Calculated properties

r2SCAN meta-GGA predicts that PtTi4S8 in C2/m has a real part of the dielectric function at 633 nm of 3.6 and an imaginary dielectric function ε2(633 nm) of 11.
r²SCAN+rVV10 gives Cs2Nb3O5Cl7 in C2/c a valence-band separation Ev1 − Ev2 of 0.00 eV.